crystal, system, functional, remark, pair interaction energy at an interatomic distance of 2.4 Å [eV]
an isolated pair of neutral V and Sb atoms, "lowest electronic state found, relative to the separate atoms", scalar-relativistic CCSD(T), "not checked against measurements; less sure, as one determinant describes the pair poorly", -1.477